First-principles data

* RbAgPuS3 (No. 11): r²SCAN+rVV10 shifted to the HSE06 gap long-wavelength refractive index 2.63, optical dielectric constant 6.90, refractive index at a wavelength of 589 nm 2.56, Δn(λ → ∞) 0.703, optical birefringence at 589 nm 0.366, absorption threshold for vertical transitions at α = 1 μm⁻¹ 1.04 eV
* HfTiO4 (No. 109): r²SCAN shifted to the HSE06 gap long-wavelength refractive index 2.22, optical dielectric constant 4.94, refractive index at a wavelength of 589 nm 2.30, Δn(λ → ∞) 0.140, optical birefringence at 589 nm 0.149, reciprocal dispersive power 23 [measured: HfTiO4 (orthorhombic, Pbcn): refractive index = 2.2 (film, at 550 nm, annealed, XPS Hf:Ti 0.38:0.62)]
* Cs2ReO2Cl4 (No. 139): r²SCAN+rVV10 shifted to the HSE06 gap long-wavelength refractive index 1.90, optical dielectric constant 3.60, refractive index at a wavelength of 589 nm 2.00, Δn(λ → ∞) 0.098, optical birefringence at 589 nm 0.037, absorption threshold for vertical transitions at α = 1 μm⁻¹ 2.54 eV
* C4H10N10O8P2Zn3 (No. 15): r²SCAN+rVV10 shifted to the HSE06 gap long-wavelength refractive index 1.69, optical dielectric constant 2.85, refractive index at a wavelength of 589 nm 1.71, Δn(λ → ∞) 0.104, optical birefringence at 589 nm 0.111, reciprocal dispersive power 48
* KCaYCl6 (P-31c): r²SCAN+rVV10 shifted to the HSE06 gap long-wavelength refractive index 1.64, optical dielectric constant 2.68, refractive index at a wavelength of 589 nm 1.66, Δn(λ → ∞) 0.016, optical birefringence at 589 nm 0.017, reciprocal dispersive power 44
* GeSe (No. 166): r²SCAN+rVV10 shifted to the HSE06 gap long-wavelength refractive index 4.18, optical dielectric constant 17.4, refractive index at a wavelength of 589 nm 4.24, Δn(λ → ∞) 0.829, optical birefringence at 589 nm 0.262, absorption threshold for vertical transitions at α = 1 μm⁻¹ 0.73 eV [measured: GeSe (Pnma): refractive index = 4.25 (at 589 nm)]
* BiTiWO6 (No. 5): r²SCAN+U shifted to the HSE06 gap long-wavelength refractive index 2.60, optical dielectric constant 6.74, refractive index at a wavelength of 589 nm 2.45, Δn(λ → ∞) 0.110, optical birefringence at 589 nm 0.136, absorption threshold for vertical transitions at α = 1 μm⁻¹ 1.13 eV
* NaSbF6 (No. 225): r²SCAN shifted to the HSE06 gap long-wavelength refractive index 1.32, optical dielectric constant 1.75, refractive index at a wavelength of 589 nm 1.33, reciprocal dispersive power 89, absorption threshold for vertical transitions at α = 1 μm⁻¹ 8.41 eV, theoretical absorption onset relative to the band gap 0.70 eV
* K3MoF7 (No. 8): r²SCAN+U shifted to the HSE06 gap long-wavelength refractive index 1.48, optical dielectric constant 2.19, refractive index at a wavelength of 589 nm 1.49, Δn(λ → ∞) 0.010, optical birefringence at 589 nm 0.011, reciprocal dispersive power 57
* C12H10CdN6O3 (P-1): r²SCAN+rVV10 shifted to the HSE06 gap long-wavelength refractive index 1.81, optical dielectric constant 3.28, refractive index at a wavelength of 589 nm 1.87, Δn(λ → ∞) 0.297, optical birefringence at 589 nm 0.358, reciprocal dispersive power 19
* RbCuPu2S4 (Cmcm): r²SCAN shifted to the HSE06 gap long-wavelength refractive index 2.58, optical dielectric constant 6.68, refractive index at a wavelength of 589 nm 2.80, Δn(λ → ∞) 0.189, optical birefringence at 589 nm 0.602, absorption threshold for vertical transitions at α = 1 μm⁻¹ 1.54 eV
* TlNiInBr6 (P312): r²SCAN+U+rVV10 shifted to the HSE06 gap long-wavelength refractive index 2.01, optical dielectric constant 4.05, refractive index at a wavelength of 589 nm 2.09, Δn(λ → ∞) 0.004, optical birefringence at 589 nm 0.007, reciprocal dispersive power 16
* AuIrTe2 (No. 166): r²SCAN+rVV10 shifted to the HSE06 gap long-wavelength refractive index 3.38, optical dielectric constant 11.4, refractive index at a wavelength of 589 nm 4.61, Δn(λ → ∞) 0.307, optical birefringence at 589 nm 0.881, absorption threshold for vertical transitions at α = 1 μm⁻¹ 1.94 eV
* tetragonal Sr2NiWO6: r²SCAN+U shifted to the HSE06 gap long-wavelength refractive index 2.13, optical dielectric constant 4.53, refractive index at a wavelength of 589 nm 2.19, Δn(λ → ∞) 0.004, optical birefringence at 589 nm 0.003, reciprocal dispersive power 24
* MnAl2Po4 (No. 121): r²SCAN+rVV10 shifted to the HSE06 gap long-wavelength refractive index 3.03, optical dielectric constant 9.18, refractive index at a wavelength of 589 nm 3.43, Δn(λ → ∞) 0.011, optical birefringence at 589 nm 0.337, absorption threshold for vertical transitions at α = 1 μm⁻¹ 1.22 eV
* MnCmTeO6 (C2/c): r²SCAN+U shifted to the HSE06 gap long-wavelength refractive index 2.00, optical dielectric constant 3.99, refractive index at a wavelength of 589 nm 2.05, Δn(λ → ∞) 0.150, optical birefringence at 589 nm 0.178, reciprocal dispersive power 24
* OsOF5 (No. 33): r²SCAN+rVV10 shifted to the HSE06 gap long-wavelength refractive index 1.89, optical dielectric constant 3.58, refractive index at a wavelength of 589 nm 1.96, Δn(λ → ∞) 0.092, optical birefringence at 589 nm 0.096, reciprocal dispersive power 14
* LuAlO3 (Imma): r²SCAN shifted to the HSE06 gap long-wavelength refractive index 1.93, optical dielectric constant 3.73, refractive index at a wavelength of 589 nm 1.95, Δn(λ → ∞) 0.051, optical birefringence at 589 nm 0.053, reciprocal dispersive power 62 [measured: LuAlO3 (Pnma): refractive index = 1.94 (single crystal, at 365 nm, Ce-activated)]
* CsIn5S8 (No. 12): r²SCAN shifted to the HSE06 gap long-wavelength refractive index 2.51, optical dielectric constant 6.31, refractive index at a wavelength of 589 nm 2.72, Δn(λ → ∞) 0.022, optical birefringence at 589 nm 0.046, absorption threshold for vertical transitions at α = 1 μm⁻¹ 2.67 eV
* Rb2LaNpSe4 (No. 10): r²SCAN+rVV10 shifted to the HSE06 gap long-wavelength refractive index 2.30, optical dielectric constant 5.27, refractive index at a wavelength of 589 nm 2.50, Δn(λ → ∞) 0.252, optical birefringence at 589 nm 0.401, absorption threshold for vertical transitions at α = 1 μm⁻¹ 1.78 eV
* BaInNbO5 (No. 15): r²SCAN shifted to the HSE06 gap long-wavelength refractive index 2.02, optical dielectric constant 4.10, refractive index at a wavelength of 589 nm 2.08, Δn(λ → ∞) 0.031, optical birefringence at 589 nm 0.040, reciprocal dispersive power 24
* CuAu-ordered CuAlSe2 (P-4m2): r²SCAN+rVV10 shifted to the HSE06 gap long-wavelength refractive index 2.51, optical dielectric constant 6.29, refractive index at a wavelength of 589 nm 2.68, Δn(λ → ∞) 0.045, optical birefringence at 589 nm 0.086, absorption threshold for vertical transitions at α = 1 μm⁻¹ 2.28 eV [measured: CuAlSe2 (I-42d): electronic permittivity = 6.3 (298 K, from refractive index squared); CuAlSe2 (chalcopyrite, I-42d): refractive index = 2.6]
* Ce2PoO2 (No. 139): r²SCAN shifted to the HSE06 gap long-wavelength refractive index 2.47, optical dielectric constant 6.09, refractive index at a wavelength of 589 nm 2.65, Δn(λ → ∞) 0.120, optical birefringence at 589 nm 0.118, absorption threshold for vertical transitions at α = 1 μm⁻¹ 2.48 eV
* Gd2Te4O11 (No. 15): r²SCAN shifted to the HSE06 gap long-wavelength refractive index 2.09, optical dielectric constant 4.36, refractive index at a wavelength of 589 nm 2.14, Δn(λ → ∞) 0.226, optical birefringence at 589 nm 0.252, reciprocal dispersive power 27